Simulation summary

a layer of adsorbed Cl atoms on Mo/Si-terminated tetragonal MoSi₂(110) (1.25 nm² cell) was studied in r2SCAN+rVV10//rev-vdW-DF2 (remark: not checked against measurements), where its mean reaction energy per adsorbate for forming the adlayer from Cl₂(g), at 0.8 nm⁻² equals -2.44 eV, its mean reaction energy per adsorbate for forming the adlayer from Cl₂(g), at 3.2 nm⁻² equals -2.28 eV, its mean reaction energy per adsorbate for forming the adlayer from Cl₂(g), at 5.6 nm⁻² equals -2.17 eV, its mean reaction energy per adsorbate for forming the adlayer from Cl₂(g), at 7.2 nm⁻² equals -2.05 eV, its mean reaction energy per adsorbate for forming the adlayer from Cl₂(g), at 8.8 nm⁻² equals -1.95 eV and its mean reaction energy per adsorbate for forming the adlayer from Cl₂(g), at 9.6 nm⁻² equals -1.90 eV.